Simulation summary

1. Sr3Ca5Mn5Ti3O24 [P1]: r²SCAN+U effective mass of holes at 3° to the ac-plane normal 3.1 m_0, hole effective mass m$_h$* at 6° from [100] 4.3 m_0, hole effective mass at 6 degrees from the direction perpendicular to the ab plane 7.6 m_0
2. Sc$_2$RhPtIn$_4$ [Amm2]: r2SCAN spectral position of the reflectivity minimum 580 nm, R at the reflectance dip 49 %
3. NbPdTe$_2$ [P2$_1$/c]: HSE06 theoretical E$_g$ 0.0 eV
4. Y$_2$CrAuC [P4/mmm]: r2SCAN modulus of the Cr atomic spin moment with SO coupling 2.33 μB, modulus of the C atomic spin moment with SO coupling 0.23 μB, net spin moment with SOC 2.53 μB per formula unit
5. Na$_4$Ac$_3$NpS$_8$ [R$\bar{3}$m]: r²SCAN+rVV10 minimum neptunium–sulfur bond distance d$_{min}$ 2.86 Å, minimum actinium–sulfur bond distance d$_{min}$ 2.96 Å, minimum sodium–sulfur bond distance d$_{min}$ 2.97 Å
6. NH$_4$PdCl$_3$ [P$\bar{4}$m2]: r2SCAN electric field gradient (EFG) V$_{zz}$ at nitrogen nuclei 0.053 ×10²¹ V/m², nitrogen electric field gradient (EFG) asymmetry parameter 0.00, abs(C$_Q$) for N 0.026 MHz, maximum nitrogen nuclear quadrupole resonance (NQR) frequency 0.020 MHz, electric field gradient (EFG) V$_{zz}$ at hydrogen nuclei 3.05 ×10²¹ V/m², hydrogen electric field gradient (EFG) asymmetry parameter 0.00
7. Y$_2$Co$_2$Ag [P4/mbm]: r2SCAN ε$_2$^inter(3 eV) 12, ε$_2$^inter(5 eV) 4.3
8. Ti$_4$ZnAlO$_2$ [P$\bar{6}$m2]: r2SCAN net magnetization 0.20 T, spin polarisation at the Fermi level 23 %
9. Y2RuAg [P4/mmm]: r2SCAN electron occupation of the 4d subshell per yttrium atom 2.1, occupied Y 4d band centre relative to E$_F$ -2.06 eV, electron occupation of the 4d subshell per ruthenium atom 7.5, occupied Ru 4d band centre relative to E$_F$ -1.95 eV, electron occupation of the 4d subshell per silver atom 9.8, occupied Ag 4d band centre relative to E$_F$ -5.30 eV
10. Ca$_2$MgAu$_2$Ga$_3$ [Cm]: r2SCAN ρλ product along the least favorable axis 25.2 ×10⁻¹⁶ Ω m²
11. Y$_2$PdAl [Fm$\bar{3}$m]: r2SCAN ε$_2$^inter(3 eV) 7.5, ε$_2$^inter(5 eV) 7.5
12. Rb2AgAuCl6 [I4/mmm]: r²SCAN+rVV10 electron occupation of the 3p subshell per chlorine atom 5.5, barycentre of the filled part of the Cl 3p band referenced to the valence band edge E$_v$ -2.87 eV
13. Mg3Ag3Sn [P63/m]: r2SCAN electronic DOS at the Fermi energy 0.29 per eV per atom
14. Zr$_2$Mn$_3$Ga [R$\bar{3}$m]: r2SCAN electric field gradient (EFG) V$_{zz}$ at zirconium nuclei 2.28 ×10²¹ V/m², zirconium electric field gradient (EFG) asymmetry parameter 0.74, abs(C$_Q$) for Zr 9.71 MHz, maximum zirconium nuclear quadrupole resonance (NQR) frequency 2.68 MHz, electric field gradient (EFG) V$_{zz}$ at manganese nuclei 3.26 ×10²¹ V/m², manganese electric field gradient (EFG) asymmetry parameter 0.48
15. CaGaAl [C2/m]: r2SCAN electric field gradient (EFG) V$_{zz}$ at calcium nuclei 0.89 ×10²¹ V/m², calcium electric field gradient (EFG) asymmetry parameter 0.24, abs(C$_Q$) for Ca 0.877 MHz, maximum calcium nuclear quadrupole resonance (NQR) frequency 0.187 MHz, electric field gradient (EFG) V$_{zz}$ at gallium nuclei 2.53 ×10²¹ V/m², gallium electric field gradient (EFG) asymmetry parameter 0.61
16. HfZr$_4$Zn$_3$ [P4/mmm]: r2SCAN bulk modulus K 110 GPa
17. HfP$_2$S$_6$ [R3]: r²SCAN+rVV10 m* of holes parallel to the (001) plane 1.2 m_0, c-axis hole mass m$_h$,c 7.9 m_0
18. V$_5$Mn$_4$Ru [P4/mmm]: r2SCAN m(Ru) 0.52 μB
19. KBaMoF6 [P-31c]: HSE06 largest unsigned sphere-projected magnetic moment among molybdenum sites 1.74 μB
20. Sc2GeBr2 [R-3m]: r²SCAN+rVV10 heat of formation -1.5 eV per atom
21. Zr6AuTe2 [P-62m]: r2SCAN ε$_2$^inter(0.5 eV) 62, ε$_2$^inter(0.75 eV) 49, ε$_2$^inter(1 eV) 44, ε$_2$^inter(1.25 eV) 36, ε$_2$^inter(1.5 eV) 30, ε$_2$^inter(2 eV) 21
22. ErBO3 [C2/c]: r2SCAN 46 component of the elastic stiffness tensor in Voigt notation 1.4 GPa
23. Y2MgRh4Sn3 [P-4m2]: r2SCAN minimum rhodium–tin bond distance d$_{min}$ 2.57 Å, minimum magnesium–rhodium bond distance d$_{min}$ 2.66 Å, minimum yttrium–rhodium bond distance d$_{min}$ 3.24 Å
24. LaCu$_3$Pd$_4$O$_{12}$ [Im$\bar{3}$]: r2SCAN 11 component of the elastic stiffness tensor in Voigt notation 294 GPa, 12 component of the elastic stiffness tensor in Voigt notation 166 GPa, 44 component of the elastic stiffness tensor in Voigt notation 58.3 GPa